Simulation summary

Crystal & Space group & Case & expt. & Method & Calculated energy gap [eV] \\
\hline
trigonal ordered Cd$_{0.5}$Hg$_{0.5}$Se & P3m1 & 3:3 superlattice & - & SCAN0 & 1.17 \\
PtCdAg2 & P-6m2 & - & - & HSE06 & 0.00 \\
monoclinic niobium pentoxide & C2/m & - & Nb2O5 (amorphous): band gap = 3.4 eV & HISS & 4.75 \\
orthorhombic GaInO$_{3}$ & Cmc2$_{1}$ & uniaxial strain ε = +1.5% along [100] & unstrained GaInO3 (β-Ga2O3 type, C2/m): band gap = 3.3 eV (approximate) & MS-B86bl & 1.86 \\